DFT results

BaZnO$_2$ (space group Pnma), (100) facet, thickness t = 6.0 Å by PET-OMAD-S (machine-learned potential) => specific surface energy 0.82 J/m2
PdAuAg (space group C2), (100) facet, thickness t = 9.2 Å by DFT (r2SCAN) => specific surface energy 1.13 J/m2